Computed values

formula & space group & system & theory & remark & surface energy γ [J/m2] \\
\hline
WSiC₂ & P3m1, No. 156 & (112̄0) slab, 4.6 Å thick film & GGA-PBE & doubtful: it includes the strain energy of another functional's geometry & 2.00 \\
MgBaSi & P4/nmm, No. 129 & (100) slab, 6.9 Å thick film & WC & doubtful: it includes the strain energy of another functional's geometry & 0.88 \\